First-principles data

H interstitial defect in the vicinity of the orthorhombic HfO₂(100)/a-Al₂O₃ interface, 1.5 Å into the orthorhombic HfO2 from interface 1, bonded to 1 Hf + 1 O at charge +1, bonded to 2 Hf at charge -1 by hybrid DFT (HSE06) (remark: one site in one model; a metastable level; the H stays a proton, with its electrons on the stack's own atoms; this method missed its lab check; includes rebonding) => optical charge transition level from 0 to -1 with respect to the VBM of orthorhombic-phase HfO₂, positive upward 6.06 eV, E(q = -1, geometry of q = 0) − E(q = -1, relaxed geometry) 3.45 eV, optical charge transition level from -1 to 0 with respect to the VBM of orthorhombic-phase HfO₂, positive upward 0.68 eV, E(q = 0, geometry of q = -1) − E(q = 0, relaxed geometry) 1.92 eV, mass-weighted displacement ΔQ between charge states 0 and -1 10.1 amu^½ Å